First-principles data

Ca1 Cd2 Mg2 O6 Zn1 (Cm) | GGA-PBEsol | formation energy -1.92 eV/atom
lithium tantalum niobium oxide Li2TaNbO6 (R-3) | GGA-PBE (remark: doubtful: it includes the strain energy of another functional's geometry) | formation energy -2.61 eV/atom
molybdenum nitride MoN (P6_3/mmc) | r²SCAN | formation energy -0.50 eV/atom [experiment: MoN (phase not stated): formation enthalpy -70 kJ/mol]
C1 Cr1 N1 Ti1 (R3m) | GGA-PBEsol (remark: not the ground state) | formation energy -0.82 eV/atom
Se1 Te1 Zr1 (P-3m1) | PBE+D2 (remark: doubtful: it includes the strain energy of another functional's geometry) | formation energy -1.07 eV/atom
magnesium zinc oxide MgZnO2 (P3m1) | GGA-PBE (remark: doubtful: it includes the strain energy of another functional's geometry) | formation energy -2.08 eV/atom
MgGeO3 (C2/m) | GGA-PBEsol | formation energy -2.18 eV/atom [experiment: MgGeO3 (phase not stated): formation enthalpy -1208.3 kJ/mol (298 K)]
yttrium aluminum oxide Y3AlO6 (R3) | GGA-PBEsol | formation energy -3.45 eV/atom
CdTl2In2As4Se (R3m) | GGA-PBE | formation energy -0.15 eV/atom
Sn3Si5C4 (Pm) | GGA-PBEsol | formation energy 0.59 eV/atom
CrTiZrN3 (Imm2) | MACE-MPA-0 (machine-learned potential) | formation energy -1.26 eV/atom
Co4 Fe4 Mn3 Si4 V1 (P-43m) | GGA-PBE | formation energy -0.43 eV/atom
As1 In2 P1 (Cm) | GGA-PBEsol (remark: doubtful: it includes the strain energy of another functional's geometry) | formation energy -0.20 eV/atom
Hf3Si3N8 (Imm2) | GGA-PBE | formation energy -0.98 eV/atom
intermetallic TaWMo (Cmmm) | GGA-PBE | formation energy -0.08 eV/atom
Ca1 O6 Ru1 Sr1 Ti1 (Pmmm) | GGA-PBEsol | formation energy -2.57 eV/atom
lithium aluminum sulfide LiAlS2 (R3m) | GGA-PBE | formation energy -1.15 eV/atom
tungsten vanadium nitride WVN2 (P-3m1) | PET-MAD-S 1.6 (machine-learned potential) | formation energy -0.78 eV/atom
In4SbAs3 (P-43m) | MACE-MPA-0 (machine-learned potential) | formation energy -0.20 eV/atom
2H-WTe2 (P63/mmc) | GGA-PBE (remark: doubtful: it includes the strain energy of another functional's geometry) | formation energy 0.04 eV/atom [experiment: WTe2 (Pmn21): formation enthalpy -38 kJ/mol (single crystal, 298.15 K, fluorine combustion calorimetry)]
Ag4WO4 (I4/mmm) | r²SCAN | formation energy -0.80 eV/atom
S1 Se1 Ti1 (P6_3mc) | PET-MAD-S 1.6 (machine-learned potential) (remark: doubtful: it includes the strain energy of another functional's geometry) | formation energy -1.25 eV/atom
Sn5ZnO6 (Pm), sheet, 1 layer | r²SCAN (remark: doubtful: it includes the strain energy of another functional's geometry) | formation energy -1.31 eV/atom
NbMoS3Se (Cm), sheet, 1 layer | PBE+D3(BJ) | formation energy -0.89 eV/atom